Simulation summary

Br1 Cl1 (P1, #1) | HSE | calculated minimum direct energy gap 2.13 eV
Mg2 S1 Se1 (I-42d, #122) | GGA-PBE | calculated minimum direct energy gap 2.86 eV